Formula & System & Method & Remark & Result \\
\hline
a-In-Ga-O (cation ratio In:Ga = 1:2) & O atom (bonded to 1 In and 2 Ga at 1.89 to 2.02 Å), pristine structure from quench run 7 & LAK on r2SCAN geometries & such values missed their lab check; a learned potential made the glass & ¹⁷O quadrupole coupling constant (C_Q) 4.01 MHz \\
amorphous In-Ga oxide (In:Ga = 2:1) & O atom (bonded to 3 In; 1.54 Å from the defect) at an O vacancy (charge +2; the missing O was bonded to 3 In; nearest metals In at 1.8 Å, In at 2.1 Å, In at 2.5 Å, In at 3.3 Å and Ga at 3.3 Å) & r2SCAN & such values missed their lab check; a learned potential made the glass; includes a lasting rearrangement of the glass & ¹⁷O quadrupole coupling constant (C_Q) 5.05 MHz; asymmetry parameter η of the electric field gradient tensor 0.60 \\
a-Ga-Zn-O (cation ratio Ga:Zn = 2:1) & O atom (bonded to 2 Ga and 1 Zn; 2.73 Å from the defect) at an O vacancy (charge +2; the missing O was bonded to 2 Ga and 1 Zn; nearest metals Ga at 2.3 Å, Ga at 2.5 Å, Ga at 2.6 Å, Zn at 3.1 Å and Ga at 3.4 Å) & HSE06 on r2SCAN geometries & such values missed their lab check; a learned potential made the glass & ¹⁷O quadrupole coupling constant (C_Q) 6.18 MHz \\
a-In-Zn-O (cation ratio In:Zn = 2:1) & O atom (bonded to 2 In and 1 Zn; to 3 In and 1 Zn without the defect; 2.62 Å from the defect) at interstitial H (charge -1; as a hydroxyl; nearest metals In at 2.4 Å, In at 2.6 Å, Zn at 2.7 Å, Zn at 2.7 Å and In at 2.8 Å) & HSE06 on r2SCAN geometries & such values missed their lab check; a learned potential made the glass; it may ionize in a larger cell; metals trap two of the electrons, and in HSE06 such forms are almost never as stable as charge +1 & ¹⁷O quadrupole coupling constant (C_Q) 4.66 MHz \\